Simulation summary

r2SCAN+rVV10 run on BrCl3PdTl2 (Amm2, orthorhombic) finished: effective mass of holes in the a direction = 0.44 mₑ, hole eff. mass (b direction) = 0.59 mₑ, hole eff. mass (c direction) = 0.80 mₑ
HSE06 run on FH5K2Si (I4mm, tetragonal) finished: calculated energy gap = 3.93 eV
r2SCAN run on Ca5O15Ta4 (P-3c1, trigonal) finished: me* (DOS) = 5.8 mₑ, effective density of states in the conduction band at 300 K = 3.5e+20 cm⁻³, gap to the next-higher conduction band = 0.00 eV, mh* = 4.9 mₑ, hole DOS effective mass = 6.4 mₑ, hole effective density of states (Nv) at 300 K = 4e+20 cm⁻³
r2SCAN run on CuGd3O6 (P-1, triclinic) finished: average net Bader charge per Gd atom = 2.14 e, average net Bader charge per Cu atom = 1.24 e, average net Bader charge per O atom = -1.28 e
r2SCAN+SOC run on LiZrRhGe (F-43m) finished: r2SCAN+SOC band gap = 1.72 eV
r2SCAN run on Ca2IrSi2 (C2/m, monoclinic) finished: Ca 3d contribution to N(EF) in states per eV per Ca atom = 0.28, Ir 5d contribution to N(EF) in states per eV per Ir atom = 0.36, Si 3p contribution to N(EF) in states per eV per Si atom = 0.30
r2SCAN run on Ti2Zr (Cmcm, orthorhombic) finished: average interband ε₂ between 800 and 2500 nm = 49
r2SCAN run on CmMoO4Cl (Pc) finished: volume = 15.4 Å^3/atom